gas-phase dissociation CrCp(CO)(NO)⁺ → Cr(CO)(NO)⁺ + Cp by ωB97M-V//ωB97X-D3(BJ) (remark: not checked against measurements; a ground state's spin is unsure; spin-contaminated) => ΔE of dissociation at 0 K 3.43 eV